DFT results

## ZrSiC2 (space group No. 160)
DFT-PBEsol results
electron band mass: 0.49 mₑ

## Sn2ScSbSe5 (space group No. 156)
rVV10 results
electron band mass: 0.47 mₑ